First-principles data

| Compound | Space group | System | Theory | Remark | Pair interaction energy E_int (negative values indicate attraction) [eV] |
|---|---|---|---|---|---|
| HfZr7S4 | Cmc21 | far pair | HSE06 | doubtful: it includes the strain energy of another functional's geometry | -0.002 |
| W8Ge2GaSi13 | I4mm | close pair | PBEsol | doubtful: the reference from which the result counts may be unsound | 0.156 |